Simulation summary

Calculations on an O atom (bonded to 3 Ga at 1.87 to 1.91 Å) in a-InGaZnO4 at a low density of 5.24 g/cm³ (defect-free, quenched sample 4) with r²SCAN with semicore states (remark: such values missed their lab check; a learned potential made the glass) yield a quadrupole coupling C_Q of ¹⁷O of 5.70 MHz.